r²SCAN on r²SCAN+rVV10 geometries run on 0.5 ML O(3-fold hollow)/Mo(110)-(2×1), surface Mo atom (bonded to O and 10 Mo, and to C of the adsorbate; 1.1 Å below the adsorbate-free surface's top heavy atom) beside intact adsorbed butanal, θ = 0.89 nm⁻² finished: Bader charge on Mo in the ground state = 0.49 e, final-state Bader charge of Mo, including the core-hole charge = 0.05 e